formula & case & method & ²⁷Al nuclear quadrupole coupling constant (NQCC) [MHz] & N↑ − N↓ in the atom's Voronoi cell [electrons] \\
\hline
AlN & vanadium-for-aluminum substitution, charge 0, spin 1, about C3v symmetry, nucleus: Al with 4 N at 1.88 to 1.90 Å, 3.12 Å from the atom with the most spin, mean of 3 alike & DD-PBE0 on HSE06 geometries & 1.90 & 0.005 \\